| Compound | Symmetry | Functional | First-neighbor distance r(Sb–O) [Å] | First-neighbor distance r(Nd–O) [Å] | First-neighbor distance r(Ba–O) [Å] |
|---|---|---|---|---|---|
| Ba2NdSbO6 | Fm-3m | r2SCAN | 1.99 | 2.31 | 3.04 |